Computed values

## Pmc21 MgZnO2 doped with 2.6×10^21 cm^-3 Ce on Zn sites (12.5% substitution), ordered alloy supercell, periodic charge-neutral doping, pristine r2SCAN lattice constants, SOC not included
HSE06 on r2SCAN geometries results
remark: not checked against measurements
change in energy with doping of the lowest level split from the top of the valence band, for majority spin: -0.514 eV
spectral weight of the lowest component of the split valence band maximum in the majority-spin channel: 10 %
shift due to doping of the second-lowest majority-spin level arising from the splitting of the valence band maximum (VBM): -0.094 eV
host VBM character of the second-lowest VBM-derived majority-spin level: 74 %

## amorphous Ga-Zn-O with Ga:Zn = 1:5, Zn atom (bonded to 4 O at 1.93 to 2.10 Å), undefected host, quenched structure no. 4
DFT (r2SCAN) results
remark: such values missed their lab check; a learned potential made the glass
⁶⁷Zn C_Q: 11.5 MHz
quadrupolar asymmetry parameter ηQ: 0.81

## pristine rutile SnO2(110) after substitution of 2 Br for each of 3.1 O/nm², in-plane supercell area: 1.29 nm2
r2SCAN+rVV10 results
remark: sensitive to the slab's thickness
vacuum-referenced VBM of the slab's upper half: -7.01 eV
lowest unoccupied eigenvalue of the upper half of the slab, aligned to the vacuum level: -5.65 eV

## alpha-Al2O3 (R-3c), vanadium-for-aluminum substitution, charge 0, spin 1, about C3 symmetry, nucleus: V with 6 O at 1.94 to 2.03 Å, part of the defect and with the most spin
PBEsol on HSE06 geometries results
remark: not checked against measurements
⁵¹V nuclear quadrupole coupling constant (NQCC): -9.13 MHz